Calculated properties

| crystal | symmetry | case | theory | result | observed |
|---|---|---|---|---|---|
| wurtz-stannite CdCu<sub>2</sub>S<sub>4</sub>Si | - | Pd<sub>Cd</sub>, 1 in 4 | DFT-r2SCAN | lattice constant a 7.592 Å; b-axis lattice constant 6.352 Å; c 6.244 Å; average of the 4 shortest interatomic distances from the doping site 2.449 Å; relative variation of the volume per atom -1.557 % | - |
| AlSbSe4 | C2/m | - | rVV10 | lattice constant a 11.95 Å; b-axis lattice constant 3.818 Å; c 6.622 Å | - |
| chalcopyrite cadmium germanium diarsenide | - | - | DFT-r2SCAN | lattice constant a 5.992 Å; c 11.28 Å | a = 5.943 Å |
| lanthanum rhodium silicide LaRh<sub>6</sub>Si<sub>4</sub> | P-6m2, #187 | As<sub>Si</sub> (8-fold site), 1 in 12 | DFT-r2SCAN | lattice constant a 7.024 Å; c 3.822 Å; average of the 8 shortest interatomic distances from the doping site 2.599 Å; relative variation of the volume per atom 0.610 % | - |
| CoFe intermetallic | P-6m2, #187 | Al<sub>Fe</sub>, 1 in 18 | DFT-r2SCAN | lattice constant a 2.483 Å; c 4.296 Å; average of the 12 shortest interatomic distances from the doping site 2.529 Å; relative variation of the volume per atom 0.856 % | - |
| Ru<sub>5</sub>NiAl<sub>6</sub> intermetallic | P4/mmm, #123 | Mn<sub>Ru</sub> (site 3 of 3), 1 in 20 | DFT-r2SCAN | lattice constant a 2.981 Å; c 17.64 Å; average of the 14 shortest interatomic distances from the doping site 2.765 Å; relative variation of the volume per atom 0.193 % | - |
| Ga4AlP3As2 | Cm | - | DFT-r2SCAN | lattice constant a 12.99 Å; b-axis lattice constant 3.920 Å; c 9.593 Å | - |
| francium zinc telluride Fr<sub>2</sub>ZnTe<sub>2</sub> | C2/c, #15 | - | DFT-HSE06 | lattice constant a 10.82 Å; b-axis lattice constant 15.57 Å; c 7.256 Å | - |
| MgHf<sub>2</sub>In<sub>3</sub> intermetallic | P4/mmm, #123 | - | DFT-r2SCAN | lattice constant a 3.126 Å; c 13.26 Å; mass density 9.301 g/cm^3; nearest-neighbor distance averaged over all atoms 3.111 Å; minimum atomic pair distance r<sub>min</sub> 3.097 Å | - |
| Ti<sub>2</sub>Rh intermetallic | I4/mmm, #139 | Mg<sub>Rh</sub>, 1 in 9 | DFT-r2SCAN | lattice constant a 3.062 Å; c 9.879 Å; average of the 8 shortest interatomic distances from the doping site 2.733 Å; relative variation of the volume per atom 1.569 % | - |
| Ca2Zn2P3 | P-1 | As substituting for P (next to 3 Ca and 4 Zn), 1 in 12 | DFT-r2SCAN | lattice constant a 4.051 Å; b-axis lattice constant 7.876 Å; c 9.347 Å; average of the 7 shortest interatomic distances from the doping site 2.695 Å; relative variation of the volume per atom 0.771 % | - |
| Cu<sub>2</sub>HgS<sub>2</sub>Se<sub>2</sub>Sn | C2, #5 | P<sub>S</sub>, 1 in 8 | DFT-r2SCAN | lattice constant a 12.58 Å; b-axis lattice constant 5.703 Å; c 5.712 Å; average of the 4 shortest interatomic distances from the doping site 2.345 Å; relative variation of the volume per atom -0.133 % | - |